| Compound | System | Functional | Remark | Work-function modification Δϕ due to the coating [eV] |
|---|---|---|---|---|
| clean cobalt (0001) surface | ordered monolayer of the phosphonic acid C18H39O3P (R-PO(OH)2 → RPO3H* + ½ H2, R = octadecyl), areal density 3.81 nm⁻², 1-molecule supercell | rev-vdW-DF2 | this kind of calculation missed its lab check; such changes were mostly too negative | -1.50 |